{"compound": "ordered Hf₀.₇₅Zr₀.₂₅S₁.₇₅Te₀.₂₅", "space_group": "Pm", "system": "neutral zirconium-on-hafnium antisite (next to 4 S), cell size N_atoms = 24", "method": "r²SCAN", "remark": "doubtful: the average over energy may be far from the value at the Fermi level itself, and can even change the other way", "density of electronic states g(E) within roughly 0.4 eV on either side of the Fermi level [states/eV per atom]": 0.127}
{"compound": "AlB2-type uranium diboride", "system": "neutral carbon at an interstitial site, cell size N_atoms = 36", "method": "GGA-PBEsol", "density of electronic states g(E) within roughly 0.4 eV on either side of the Fermi level [states/eV per atom]": 0.968}